Compound; Symmetry; Theory; Result
TaSe₂Br₂; C2/m, no. 12; a calculation of effective masses (r²SCAN on HSE06+D3's structure, without spin-orbit coupling); "lowest hole effective mass in any crystal direction 0.68 m0; maximum eigenvalue of the hole effective-mass tensor 4.50 m0; splitting between the top two valence bands at the VBM 1.29 eV; closest approach in energy of the next band to the lowest conduction band in the vicinity of the CBM 1.28 eV; closest approach in energy of the top valence band to the next lower band around the VBM 1.06 eV"
Ba₂ZrSnO₆; P4/mmm, no. 123; r2SCAN meta-GGA; "lowest hole effective mass in any crystal direction 1.36 m0; maximum eigenvalue of the hole effective-mass tensor 2.58 m0; DOS effective mass m_d* for holes 5.23 m0; splitting between the top two valence bands at the VBM 0.00 eV; closest approach in energy of the top valence band to the next lower band around the VBM 0.00 eV; energy separation between the VBM and the opposite-spin valence band edge 0.00 eV"